- ScInN2 in P-4m2: DFT-LDA ΔH_mix relative to ScN (F-43m) and InN (F-43m) 1.858 meV per atom